First-principles data

Compound & Space group & Case & Theory & Remark & Result \\
\hline
(100)-oriented cubic iron monoaluminide surface & Pm-3m & 17.0 Å slab, cut between atomic planes 1.42 Å apart, with Fe outermost on one side and Al on the other, reconstructed in a cell of 5.68 × 5.68 Å, on the side cut with Al outermost, for the Fe atom 1.21 Å below the outermost atom & r²SCAN & a lower, probably false magnetic state was set aside & net Bader charge -2.47 e; nearest Fe–Al separation 2.345 Å \\
theta-alumina & - & pair made of an interstitial hydrogen atom and aluminum-site silicon, charge 0, C1 symmetry, local vibrational mode: the highest of 3, mainly a stretch of Si-H & HSE06 at r2SCAN's lattice & - & harmonic wavenumber 2207 1/cm \\
bare InP (110) surface & - & reaction Al(CH3)3(g) → Al(CH3)2* + CH3* (dissociative adsorption; Al(CH3)2 goes to the P atom and CH3 to the In atom) at two top atoms that face each other across a trough (bare In and bare P), 1.47 nm² cell & r2SCAN+rVV10 & not checked against measurements & energy of adsorption of the unreacted species (exothermic taken as negative) -1.45 eV \\
diamond-cubic germanium & Fd-3m & pair made of substitutional nitrogen and substitutional boron, net spin 2 μB at charge -2 and 1 μB at charge -3 & HISS & one charge is never the lowest (negative U); the spin is unsure; it has rearranged away from the named sites; the pair isn't bound at some charges; from an extrapolated curve; such barriers missed their lab check, and real ones can be far lower & classical barrier to hole trapping by the defect in charge state -3, from configuration-coordinate curves 0.48 eV \\
amorphous In-Ga-Zn oxide (In:Ga:Zn = 1:3:6) & - & 21 Ga atoms, defect-free, quenched sample 8 & r2SCAN with semicore states & such values missed their lab check; a learned potential made the glass & mean absolute ⁷¹Ga quadrupolar coupling constant C_Q over all sites 15.4 MHz; magnitude of the ⁷¹Ga quadrupole coupling constant C_Q averaged over the 20 atoms with 4 O nearest neighbors 15.2 MHz \\
Si_Al point defect close to the interface of amorphous Al$_2$O$_3$ on amorphous InGa$_3$Zn$_2$O$_8$ & - & 1.2 Å into the amorphous Al2O3 from interface 2, at a site bonded to 4 O & HSE & one site in one model; shallow levels aren't counted & equilibrium charge state over the entire bandgap of amorphous InGa$_3$Zn$_2$O$_8$ 1 e \\
MgO & Fm-3m & F on O's site next to interstitial H, charge +1, spin 1/2, about C3v symmetry, nucleus: Mg with 1 H at 2.00 Å and 6 O at 2.08 to 2.16 Å, 2.0 Å from the atom with the most spin & HSE & this charge is never the stable one; the isotropic part lacks core polarization & ²⁵Mg principal hyperfine coupling constant of smallest magnitude 3.02 MHz; principal value of A(²⁵Mg) with the second-largest magnitude 3.68 MHz; ²⁵Mg principal hyperfine coupling constant of largest magnitude 3.68 MHz \\
one P atom on free-standing monolayer 1H-MoS$_2$ with O in place of one S of the upper face & - & - & rev-vdW-DF2 on r2SCAN+rVV10 geometries & barely checked against measurements; a lower state that displaces an atom of the sheet isn't counted & binding energy at the most stable site (relative to the free atom, positive if bound) 1.13 eV; lowest-energy-site energy relative to adsorption on the pristine layer -0.19 eV \\
formation of SiHCl$_2$* and Cl* from SiHCl$_3$* on the Ni/Si-terminated NiSi(111) slab with CO preadsorbed at a surface density of 8.6 nm⁻² & - & 1.16 nm² cell & r2SCAN+rVV10//rev-vdW-DF2 & the same calculation in rev-vdW-DF2 missed its lab check on clean surfaces' barriers; the surface itself rearranges; the barrier may be too high, as the path starts above the reactants' lowest state; the layer rearranges into a higher form than its reference, and a lower one may exist; further bonds break past the saddle & reaction barrier measured from the adsorbed reactant 2.68 eV \\
cubic diamond (carbon) & - & interstitial nickel atom, charge +1, 1 unpaired electron & r²SCAN & rough, as its electronic state depends on the k-points & nearest-neighbor Ni–C distance 1.66 Å; distance from Ni to each of its 2nd to 3rd closest C neighbors 1.76 Å; Ni–C distance (4th to 5th nearest C atoms) 1.82 Å; Ni–C distance (6th to 7th nearest C atoms) 1.88 Å; Ni–C distance (8th to 9th nearest C atoms) 1.99 Å \\
polar Pca2₁ phase of Hf$_{0.5}$Zr$_{0.5}$O$_2$ with 3.12 cat.% Al and 3.12 cat.% P & - & stress-free, one quasi-random Hf15Zr15AlPO64 cell, uniform polarization reversal with the polar and spacer layers swapping roles & r2SCAN+rVV10 & not checked against measurements; the band's highest image may be no saddle; another path to the same state is lower & polarisation switching barrier 85.0 meV per formula unit \\
monoclinic (P21/c) HfO$_2$ with Se on 3.12% of the anion sites & - & stress-free, Hf32O62Se2 cell & GGA-PBEsol & not checked against measurements & smallest pseudocubic lattice constant 5.125 Å; intermediate pseudocubic lattice parameter 5.234 Å; length of the longest pseudocubic cell edge 5.247 Å \\
decomposition of adsorbed Ni(CH$_3$N(CH$_2$)CH$_2$CH$_2$N(CH$_3$)CH$_3$) to an adsorbed Ni atom and adsorbed CH$_3$N(CH$_2$)CH$_2$CH$_2$N(CH$_3$)CH$_3$ on the Al-terminated (10-11) surface of Ni$_2$Al$_3$ & - & - & harmonic transition-state theory on RPBE//rev-vdW-DF2 & the surface itself rearranges & 200 °C forward rate constant, log10(k/s⁻¹) 0.2; 300 °C forward rate constant, log10(k/s⁻¹) 2.4; 400 °C forward rate constant, log10(k/s⁻¹) 4.0 \\
reactant complex of the gas-phase reaction Hf(MeCp)2(CH3)2 + Si(OH)(CH3)(OSiH3)2 → Hf(OSi(CH3)(OSiH3)2)(MeCp)(CH3)2 + MeCpH & - & singlet; second reactant: a molecular model of a silanol beside a methyl; surface modeled: a low-k organosilicate; MeCpH: 1-methylcyclopentadiene & ωB97X-D3(BJ) & - & H–C distance (bond formed in the reaction) 3.15 Å; Mayer bond index of the H-C bond that the reaction creates 0.00 \\
zinc-blende GaP & F-43m & interstitial In, in the lowest form on its migration path & HSE & a rival form or path lies close; not checked against measurements & Ω$_{rel}$ for q = +1 with E$_F$ at the valence-band maximum 31.1 Å³; relaxation volume (charge state +1, electron reservoir at the CBM) 27.8 Å³ \\
uncovered (110) surface of SnO$_2$ with the rutile structure & - & ordered monolayer of the amine C8H19N (R-NH2 → RNH2*, R = octyl) & BEEF-vdW on rev-vdW-DF2 geometries & not checked against measurements; sensitive to the slab's thickness; a small difference, which magnifies errors; at one density or more, not every molecule is bonded to the surface & ΔE$_{rxn}$ per additional molecule for a coverage change from 3.11 to 4.66 nm⁻² (exothermic if negative) -1.0 eV \\
zircon-type hafnium silicate & - & pair made of a silicon antisite on the hafnium site and silicon-site boron, in its lowest form at each charge & HSE & the pair may not be bound; not checked against measurements & min eig(P$_{ij}$), elastic dipole tensor, q = -3, E$_F$ − E$_{VBM}$ = 0 (positive for expansion) 5.2 eV; intermediate principal double-force moment of the defect (elastic dipole, positive = expansive), charge -3, Fermi level at the top of the valence band 10.0 eV; P$_1$ in the -3 charge state for E$_F$ = E$_v$ (elastic dipole principal values ordered P$_1$ ≥ P$_2$ ≥ P$_3$, positive for dilatation of the crystal) 11.2 eV \\
parallel bilayer of MgBr2 on GaSe in AbbA AbC stacking & - & sites lettered from the bottom, anions in capitals, strained to a common lattice & LDA & not checked against measurements & stacking energy ΔE referenced to AbbA BcA 45.56 meV per unit cell; interlayer gap Δz between the interfacial atomic planes 3.800 Å; electrostatic potential offset between vacuum plateaus (top minus bottom) 38.9 mV \\
cubic calcium oxide & Fm-3m & in tension along [100], other stresses relaxed & r²SCAN & - & interatomic distance of the most elongated Ca-O neighbor pair at 0% strain in tension 2.396 Å; interatomic distance of the most elongated Ca-O neighbor pair at 1% strain in tension 2.420 Å; interatomic distance of the most elongated Ca-O neighbor pair at 2.5% strain in tension 2.456 Å; interatomic distance of the most elongated Ca-O neighbor pair at 5% strain in tension 2.516 Å; interatomic distance of the most elongated Ca-O neighbor pair at 7.5% strain in tension 2.576 Å \\
clean monoclinic HfO$_2$(-111) surface & - & surface Hf atom (bonded to 6 O, and to O of the adsorbate; 1.2 Å below the adsorbate-free surface's top heavy atom) beside reacted tBuOH (split into C4H9O (on Hf) and H (on O)), coverage 0.76 per nm² & r2SCAN ΔSCF on r2SCAN+rVV10 geometries & its lab check passed, but had no case like this; other products may be lower; less sure for a transition metal in a compound & hafnium 4f7/2 core-electron binding energy shift (ΔCEBE) from the same level in the substrate -0.38 eV; initial-state part of BE(Hf 4f7/2) − BE(substrate Hf 4f7/2) -0.48 eV; screening component of the substrate-referenced hafnium 4f7/2 binding-energy shift 0.10 eV \\
three-coordinated Ge defect (2 × Ge, 1 × O neighbors) near the interface of Ge(001) with HfO$_2$ & - & 0.4 Å into the Ge from interface 2, the lower (001) face of Ge against HfO2, total charge -1, reaction: Ge-H + H in a bond of the channel → bare Ge + H2 & HSE06 + transition-state theory with a kT/h prefactor & one path at one site in one model; the bonds that change differ from those named; may include a change elsewhere in the stack; the reactants have a lower arrangement; not checked against measurements & log10(k$_{forward}$ [s⁻¹]), ZPE included, at 125 °C 4.4; log10(k$_{forward}$ [s⁻¹]), ZPE included, at 400 °C 8.1 \\
(101) surface of α-cristobalite SiO$_2$ with 4.9 Q³ silanols/nm² & - & band of the rock of CH3 bonded to Si (mixed with the antisymmetric Si-C stretch of CH3 bonded to Si; the 3rd highest in wavenumber of 3 such; 2 modes per cell) at the reacting site before the step O-SiMe3* + AlMe3 → O-AlMe2* + SiMe4 (earlier: SiMe3(NMe2) binds at O-H and loses NMe2 as HNMe2), 1.6 nm² cell & r2SCAN+rVV10 & not checked against measurements; less sure, as it couples to atoms that were held & infrared intensity per cell for polarization perpendicular to the surface 0.1 km/mol \\
pristine Ta(110) & - & Al atom (in AlCl2; bonded to 2 Cl, and to 3 Ta of the surface) of the adsorbed product of the step AlCl3 → AlCl2* + Cl*, coverage 0.81 per nm² & r2SCAN ΔSCF on r2SCAN+rVV10 geometries & its lab check passed, but had no case like this; its calibration, in a metal, may not carry over; the product may have lower forms & Al 2p3/2 core-level binding energy (CLBE, Fermi-level reference, aligned to one measured peak) 73.36 eV \\
c-indium oxide & - & indium-site bismuth, C2-symmetric In site, charge +2, no free-carrier scattering, 1e20 defects/cm³ & HSE06 (partly with r2SCAN force constants) + T-matrix and Boltzmann transport & the same calculation in r2SCAN missed its lab check on dopants that give free carriers; the defect's scattering is probably a little low & lattice thermal conductivity (LTC) at T = 200 K 19.0 W m-1 K-1; lattice thermal conductivity (LTC) at T = 400 K 8.68 W m-1 K-1; lattice thermal conductivity (LTC) at T = 600 K 5.93 W m-1 K-1 \\